Computed values

At the HSE06 hybrid DFT level, missing O atom near the interface of an Al2O3 film on GaN(0001) (interface 1 between GaN (Ga face, (0001)) and amorphous Al2O3, 4.8 Å into the Al2O3, 3 Al nearest neighbours) (remark: one site in one model; this method missed its lab check) shows an isotropic part of the 27Al hyperfine tensor at the atom with the largest spin, charge state +1 of 335.1 MHz.
At the HSE06 hybrid DFT level, near-interface oxygen vacancy in a-ZrO2/a-Al2O3 (site in the amorphous Al2O3 film, 1.1 Å off interface 2, bonds to 2 aluminum and 1 zirconium) (remark: one site in one model; this method missed its lab check) shows an isotropic part of the 27Al hyperfine tensor at the atom with the largest spin, charge state +1 of 167.8 MHz.
According to HSE06 hybrid DFT, near-interface oxygen vacancy in a-Al2O3/a-InGaZnO4 (at a depth of 3.1 Å in amorphous Al2O3 from interface 2, 3-fold coordinated by Al) (remark: one site in one model; this method missed its lab check) has an isotropic part of the 27Al hyperfine tensor at the atom with the largest spin, charge state +1 of 571.1 MHz.
According to HSE06 hybrid DFT, complex of one oxygen vacancy and 2 hydrogen atoms near the a-Al2O3/a-SiO2 interface (a-Al2O3 side of interface 1, d = 0.6 Å) (remark: one site in one model; this method missed its lab check) has an isotropic part of the 27Al hyperfine tensor at the atom with the largest spin, charge state +1 of 735.3 MHz.
At the HSE06 hybrid DFT level, a near-interface Al_Si defect on a Si DB site (three N neighbors) in the SiO2/Si3N4 stack (a-Si3N4 side of interface 1, d = 2.0 Å) (remark: one site in one model; this method missed its lab check) shows an isotropic part of the 27Al hyperfine tensor at the atom with the largest spin, charge state -1 of 872.1 MHz.
According to HSE06 hybrid DFT, near-interface oxygen vacancy in a-Al2O3/a-In3GaZn2O8 (site in the amorphous Al2O3 film, 0.4 Å off interface 2, bonds to 2 aluminum and 2 zinc) (remark: one site in one model; this method missed its lab check) has an isotropic part of the 27Al hyperfine tensor at the atom with the largest spin, charge state +1 of 608.9 MHz.
According to HSE06 hybrid DFT, an O vacancy with added 2 H near the interface of amorphous Al2O3 on amorphous InGa3Zn2O8 (5.2 Å into the amorphous Al2O3 from interface 1) (remark: one site in one model; the passivant doesn't stay bonded at the defect; this method missed its lab check) has an isotropic part of the 27Al hyperfine tensor at the atom with the largest spin, charge state +3 of 374.0 MHz.
At the HSE06 hybrid DFT level, a dangling bond on an Al atom bonded to three N, near Si3N4/polar-Al0.25Ga0.75N interfaces (0.7 Å deep in Al0.25Ga0.75N, measured from interface 1, its cation face (0001) adjoining Si3N4) (remark: one site in one model; this method missed its lab check) shows an isotropic part of the 27Al hyperfine tensor at the atom with the largest spin, charge state 0 of 624.6 MHz.